First-principles data

hybrid DFT (HSE06) gives an As atom occupying a Ta lattice site (As_Ta) in B-Ta2O5 (C2/c) (remark: a charge may not be stable) a ZPL (e⁻ capture at q = +1) of 3.88 eV, a Franck–Condon relaxation energy on electron trapping by the +1 charge state of 1.64 eV, an average phonon energy ⟨ħω⟩ for electron trapping at a defect of charge +1 of 54 meV, a Huang–Rhys factor (lower bound) for electron capture in the +1 charge state of 30.3, a classical CC-diagram barrier to nonradiative electron trapping by a defect of charge +1 of 0.76 eV and a luminescence band maximum for radiative capture of an electron by the defect with charge +1 of 2.24 eV.

r2SCAN+rVV10//rev-vdW-DF2 gives decomposition of adsorbed CH2CCHCCH2 to adsorbed CH2CCH and adsorbed CH2C on Al/Sc-terminated Al3Sc(111) (remark: not checked against measurements) an energy of reaction with all species adsorbed separately of 0.21 eV.

ωB97M-V/SMD//B3LYP-D4 with no outer waters gives the aqueous conversion of [Ta(NO2)(OH)4(H2O)] (distorted octahedral, singlet, ligand bound by 1 O) to [Ta(NO2)(OH)4] (octahedral, singlet, ligand bound by 2 O) (balanced by liquid water; ligand, in any protonation state: nitrite) (remark: not checked against measurements) a standard Gibbs energy difference (products − reactants) at 25 °C of 10.5 kJ mol⁻¹.

r2SCAN + Boltzmann transport with a constant mean free path predicts that Cu3Au-type ZrIr3 (relaxed using the r2SCAN functional) (remark: this method missed its lab check) has an ordinary Hall coefficient R0 in the weak-field limit at 295 K (negative for electron-like carriers) of 1.66 ×10⁻¹⁰ m³/C.